glassy InGaZnO₄, O atom (bonded to 1 In and 3 Zn; 3.57 Å from the defect) at interstitial H (charge -1; as a hydroxyl; nearest metals Zn at 2.4 Å, Zn at 2.5 Å, Zn at 2.6 Å, In at 2.6 Å and Ga at 2.8 Å); HSE06 on r2SCAN geometries (remark: such values missed their lab check; a learned potential made the glass; it may ionize in a larger cell; metals trap two of the electrons, and in HSE06 such forms are almost never as stable as charge +1); C_Q(¹⁷O): 3.11 MHz